low-density non-crystalline InGaZnO₄ (mass density 5.24 g/cm³), O atom (bonded to 2 In and 1 Ga at 1.95 to 2.07 Å), quenched, defect-free, sample ID 6 by LAK on r²SCAN geometries (remark: such values missed their lab check; a learned potential made the glass) -> C_Q(¹⁷O) 4.94 MHz